Calculated properties

DFT-r2SCAN gives the (111) surface of LaV3O9 [P21/m] a surface energy γ of 0.4 J m-2. DFT-r2SCAN predicts that Re2SrBa3O9(10-11) surface [P-3m1] has a surface energy γ of 0.9 J m-2. DFT-r2SCAN predicts that Ag2SrGeTe4(031) surface [I222] has a surface energy γ of 0.3 J m-2. r²SCAN+U predicts that V2MgO6(100) surface [P-1] has a surface energy γ of 0.7 J m-2. r²SCAN+rVV10 predicts that SnHgK2Se4(211) surface [I-42m] has a surface energy γ of 0.5 J m-2. DFT-r2SCAN gives the (211) surface of Dy2Pd2In [P4/mbm] a surface energy γ of 1.2 J m-2. DFT-r2SCAN gives PrSr2SbO6(110) surface [P2_1/c] a surface energy γ of 1.1 J m-2. DFT-r2SCAN gives GaAgTe2(110) surface [I-42d] a surface energy γ of 0.3 J m-2. r²SCAN+rVV10 gives AlCl3(31-2) surface [C2/m] a surface energy γ of 0.1 J m-2. DFT-r2SCAN predicts that the (0001) surface of SrAl2As2O7 [R32] has a surface energy γ of 0.8 J m-2. DFT-r2SCAN gives FeMnY2O6(21-1) surface [P2_1/c] a surface energy γ of 1.2 J m-2. DFT-r2SCAN gives the (100) surface of Pd4AuB [C2/c] a surface energy γ of 1.4 J m-2.